Calculated properties

Calculations on beta-GaN (+2% biaxial strain in the (110) plane) with LDA yield a harmonic average of the effective mass of holes over crystal directions of 0.339 m0, an E_strained − E_unstrained of 11.53 meV atom⁻¹ and a mean in-plane stress (negative in compression) of 8.289 GPa. In the lab, unstrained GaN (hexagonal, P63mc) shows a hole mass of 0.8 m_e (300 K).

Calculations on GeSi6C7 (R3m) with GFN1-xTB (tight binding) yield a harmonic average of the effective mass of holes over crystal directions of 1.055 m0.

Calculations on ordered Cd0.25Zn0.75S0.5Se0.5 (Cmm2, No. 35) (+0.8% biaxial strain in the (100) plane) with PBE yield a harmonic average of the effective mass of holes over crystal directions of 0.277 m0, an E_strained − E_unstrained of 0.907 meV atom⁻¹ and a mean in-plane stress (negative in compression) of 0.868 GPa.

With PBEsol, we obtain for Ba2SnTiO6 (P4mm) (remark: doubtful) a harmonic average of the effective mass of holes over crystal directions of 1.108 m0.